Within PBE0-D3(BJ)//ωB97X-D3(BJ), the gas-phase dissociative ionization e⁻ + SiCl3(NMe2) → SiCl3⁺ + NMe2 + 2 e⁻ (remark: not checked against measurements) is found to have a 0 K thermochemical threshold energy of 11.89 eV.

the gas-phase dissociative ionization e⁻ + AlMeBr2 → AlMeBr + Br⁺ + 2 e⁻ was studied in PBE0-D3(BJ)//ωB97X-D3(BJ) (remark: not checked against measurements), where its 0 K thermochemical threshold energy equals 16.02 eV.

the gas-phase ion-pair formation e⁻ + GeCl2(NCMe) → GeCl2⁻ + MeCN⁺ + e⁻ (NCMe: acetonitrile) was studied in ωB97M-V//ωB97X-D3(BJ) (remark: not checked against measurements), where its 0 K thermochemical threshold energy equals 10.92 eV.

the gas-phase ion-pair formation e⁻ + PdCp(allyl) → PdCp⁺ + allyl⁻ + e⁻ was studied in r2SCAN-D4//ωB97X-D3(BJ) (remark: not checked against measurements), where its 0 K thermochemical threshold energy equals 9.48 eV.

the gas-phase dissociative ionization e⁻ + GeCl3(dmae) → GeCl3 + dmae⁺ (rearranged) + 2 e⁻ (dmae: 2-dimethylaminoethoxo) was studied in B2GP-PLYP-D3(BJ)//ωB97X-D3(BJ) (remark: not checked against measurements), where its 0 K thermochemical threshold energy equals 8.70 eV.

the gas-phase dissociative ionization e⁻ + BH2(OH) → BH2⁺ + OH + 2 e⁻ was studied in ωB97M-V//ωB97X-D3(BJ) (remark: not checked against measurements), where its 0 K thermochemical threshold energy equals 14.68 eV.

Within ωB97M-V//ωB97X-D3(BJ), the gas-phase dissociative electron attachment e⁻ + WHCl4 → WCl4⁻ + H (remark: not checked against measurements) is found to have a 0 K thermochemical threshold energy of -0.47 eV.

Within r2SCAN-D4//ωB97X-D3(BJ), the F-loss channel forming SnCl2⁻ in DEA to gaseous SnFCl2 (remark: not checked against measurements) is found to have a 0 K thermochemical threshold energy of 1.40 eV.

Within r2SCAN-D4//ωB97X-D3(BJ), the gas-phase dissociative ionization e⁻ + RuHF3 → RuF3⁺ + H + 2 e⁻ (remark: not checked against measurements; a ground state's spin is unsure) is found to have a 0 K thermochemical threshold energy of 12.63 eV.

Within B2GP-PLYP-D3(BJ)//ωB97X-D3(BJ), the gas-phase dissociative electron attachment e⁻ + MoF5(OH) → MoF4(OH)⁻ + F (remark: not checked against measurements) is found to have a 0 K thermochemical threshold energy of 0.66 eV.

Within r2SCAN-D4//ωB97X-D3(BJ), the gas-phase dissociative electron attachment e⁻ + Sn(OtBu)3 → Sn(OtBu)2⁻ + OtBu (remark: not checked against measurements) is found to have a 0 K thermochemical threshold energy of 0.73 eV.

Within r2SCAN-D4//ωB97X-D3(BJ), the gas-phase dissociative ionization e⁻ + HfCp(OMe)2 → HfCp(OMe)⁺ + OCH3 + 2 e⁻ (remark: not checked against measurements) is found to have a 0 K thermochemical threshold energy of 10.81 eV.

Within PBE0-D3(BJ)//ωB97X-D3(BJ), the gas-phase dissociative electron attachment e⁻ + Ir(hfac)(CO)2 → Ir(CO)2⁻ + hfac (hfac: hexafluoroacetylacetonato) (remark: not checked against measurements) is found to have a 0 K thermochemical threshold energy of 2.65 eV.

Within PBE0-D3(BJ)//ωB97X-D3(BJ), the appearance of F⁺ from gaseous IrF2Cl2 under electron impact (co-products: IrFCl2 + 2 e⁻) (remark: not checked against measurements) is found to have a 0 K thermochemical threshold energy of 20.80 eV.

the reaction GaF2(NH2)(g) + e⁻ → GaF(NH2)(g) + F⁻(g) was studied in CCSD(T)//ωB97X-D3(BJ) (remark: not checked against measurements), where its 0 K thermochemical threshold energy equals 2.17 eV.

the Cl-loss channel forming ZrCl(NH2)⁻ in DEA to gaseous ZrCl2(NH2) was studied in PBE0-D3(BJ)//ωB97X-D3(BJ) (remark: not checked against measurements), where its 0 K thermochemical threshold energy equals 4.56 eV.